Calculations on TiP-type hafnium phosphide with r²SCAN yield an E_form of -1.44 eV per atom.